Crystal & Symmetry & Case & Method & Remark & Result \\
\hline
ZrRuAu2 & No. 123 & neutral Au_Ru, vs. pure elements, 32 atoms/cell & rMS-RPBEl & doubtful: it includes the strain energy of another functional's geometry & ΔE_f 1.04 eV \\
Nb2WMo (110) & No. 216 & 9.0 Å thick film & LDA & - & workfunction 4.74 eV \\
Ti5Ge3 & No. 193 & Fe_Ti (8-fold site), substitution level 1/20 & TM & doubtful: it includes the strain energy of another functional's geometry & substitution energy 1.15 eV \\
dititanium carbide (Ti2C) & No. 164 & (10-10) surface, 10.5 Å thick film & r²SCAN+rVV10 & - & E_surf 2.94 J/m² \\
t-zirconia & - & Cd_Zr, substitution level 1/16 & r²SCAN+D3(BJ)-ATM & - & total spin magnetic moment of the cell 2 μB; maximum site-projected spin moment 0.233 μB \\
TiRh2Ni & No. 123 & neutral V_Ni, vs. pure elements, 32 atoms/cell & PET-OMat-S (machine-learned potential) & - & ΔE_f 2.06 eV \\
Co3Ni2O8 (100) & No. 12 & 8.9 Å thick film & r²SCAN+rVV10 & - & magnetic moment per atom 0.39 μB/atom \\
lithium oxide (Li2O) & No. 136 & (100) surface, 10.7 Å thick film & sX-LDA & - & ionization potential (IP) 4.38 eV \\
silver indium selenide (AgInSe2) & No. 160 & (11-20) surface, 4.3 Å thick film & r2SCAN & - & ionization potential (IP) 6.06 eV \\
aluminum diboride (AlB2) & - & thin film exposing the (11-20) face, ≈8-Å-thick layer & PBEsol & - & D(E) averaged from about 0.2 eV below to about 0.2 eV above E_F 0.192 states/eV per atom \\
Rb2PbSnF6 & No. 146 & - & DD-PBE0 & - & calculated width of the largest electronic gap close to E_F 6.388 eV; calculated electronic gap between occupied and empty levels 6.388 eV \\
NaMn3O6 (010) & No. 12 & 16.9 Å thick film & SOGGA & - & magnetic moment per atom 0.90 μB/atom \\
Sn2Pt3S3Se7 & No. 156 & neutral S_Se (site 3 of 7), 45 atoms/cell & r2SCAN & - & D(E) averaged from about 0.4 eV below to about 0.4 eV above E_F 0.114 states/eV per atom \\
Ag4ZnCdGe2Se6Te2 & No. 6 & - & PBEsol & - & formation energy from the elements -0.18 eV/atom \\
RuNi2Cu & R3m & - & GAM & doubtful: it includes the strain energy of another functional's geometry & formation energy from the elements 0.17 eV/atom \\
HfPt3Se5Te3 & No. 156 & Sb_Se (site 4 of 5), substitution level 1/15 & r2SCAN & - & D(E) averaged from about 0.4 eV below to about 0.4 eV above E_F 0.266 states/eV per atom \\
LaTl5Te4 & C2/m & - & PBEsol & - & speed of sound (shear waves, polycrystal) 0.915 km/s; Debye temperature from elastic wave velocities 93.47 K \\
KBaBi & - & thin film exposing the (11-20) face, ~12 Å thick, outermost K replaced by Au & HSE06 & doubtful & workfunction 3.11 eV \\
Pd8InAl2 (100) & No. 12 & 19.3 Å thick film & HSE12 & - & workfunction 4.42 eV \\
lanthanum niobate (LaNbO4) & No. 88 & (101) surface, 4.9 Å thick film & r²SCAN+rVV10+SOC & - & ionization potential (IP) 6.99 eV \\
In4Al2NP5 & Pm & Si substituting for P (site 4 of 5), 1 in 10 & r²SCAN+D3(BJ)-ATM & - & substitution energy 2.09 eV \\
TaPt6Al & No. 123 & neutral V_Al, 32 atoms/cell & r2SCAN & - & average outward breathing displacement of the defect's nearest neighbours -0.001 Å; greatest distance moved by any host atom 0.058 Å \\
A15 Ta3Au & - & Ir_Au, substitution level 1/8 & BLYP & - & D(E) averaged from about 0.4 eV below to about 0.4 eV above E_F 1.056 states/eV per atom \\
PdZn3 & No. 139 & - & WC & - & D(E) averaged from about 0.2 eV below to about 0.2 eV above E_F 0.221 states/eV per atom; mean Fermi velocity ⟨v_F⟩ 10.50 10⁵ m/s \\
Mg2ZrTiO6 & P4mm & V substituting for Ti, 1 in 4 & HSE06 & doubtful & calculated width of the largest electronic gap close to E_F 3.686 eV \\
Rb3HCl2 & P-3m1 & - & mBEEF & - & conduction-band effective mass 0.51 mₑ \\
NaAg3HfS4 & P-43m & - & r2SCAN & - & cell parameter a 6.108 Å \\
La6IrTe2 & No. 157 & Se_Te, substitution level 1/6 & optB88-vdW & - & D(E) averaged from about 0.4 eV below to about 0.4 eV above E_F 1.089 states/eV per atom \\
Fe3Co & No. 12 & Zn_Fe (site 2 of 3), substitution level 1/24 & HSE06 & doubtful: it includes the strain energy of another functional's geometry & substitution energy 0.70 eV \\
Sc8InS4 (101) & No. 87 & 10.3 Å thick film & HSE06 & - & D(E) averaged from about 0.2 eV below to about 0.2 eV above E_F 0.564 states/eV per atom \\
CsLaPbF6 & No. 150 & - & r2SCAN & - & conduction-band effective mass 0.80 mₑ \\
CoPt3Ni2 & C2/m & (100) surface, 19.4 Å film & MACE-MPA-0 (machine-learned potential) & - & E_surf 1.60 J/m² \\